Computed values

At the HSE06 with r2SCAN's spin-orbit shift level, the MoSeTe/In2Se3-tet vdW heterojunction shows a calculated band gap E_g of the bottom layer of 1.50 eV and a calculated band gap E_g of the top layer of 1.59 eV.
According to a dielectric-dependent hybrid + spin-orbit coupling, the β-Ga₁.₇₅Al₀.₂₅O₃/β-In₀.₂₅Al₀.₇₅GaO₃ interface on β-Ga₂O₃(001) has an electron barrier from the first layer into the second layer of 0.255 eV, a calculated band gap E_g of the first layer of 5.23 eV and a calculated band gap E_g of the second layer of 5.50 eV.
According to r2SCAN+rVV10, C2/m MgMoO4(110) on I-42d CuInSe2(110) has a work of separation of 0.326 J m⁻², a shortest interatomic distance across the interface of 2.26 Å and an interface dipole potential of -0.617 eV.
At the r2SCAN+rVV10 level, P6422 TaSi2(0001) on P-3m1 HfSe2(0001) (remark: this method failed a lab check: work of separation) shows a work of separation of 0.693 J m⁻².
According to r2SCAN+rVV10, fcc Cu (100)/monoclinic BiVO₄ (010) has a shortest interatomic distance across the interface of 1.98 Å and an interface dipole potential of -0.518 eV.
At the r2SCAN+rVV10 with HSE06 band edges level, Pnnm CaCl2(010) on P3221 SiO2(01-11) shows a hole barrier from the film into the substrate of 1.74 eV and an electron barrier from the substrate into the film of 0.924 eV.
According to r2SCAN+rVV10, WS2 on Bi2Te2S has a binding energy per unit area of 15.5 meV/Å^2, a separation between the two sheets of 3.52 Å and an interface dipole energy of 0.0161 eV.
According to HSE06 + spin-orbit coupling, the In₀.₆₂₅Al₀.₃₇₅As₀.₁₈₇₅P₀.₈₁₂₅/In₀.₇₅Ga₀.₂₅As₀.₃₇₅P₀.₆₂₅ interface on InP(001) has an electron barrier from the first layer into the second layer of -0.529 eV, a hole barrier from the first layer into the second layer of -0.224 eV, a calculated band gap E_g of the first layer of 1.79 eV and a calculated band gap E_g of the second layer of 1.03 eV.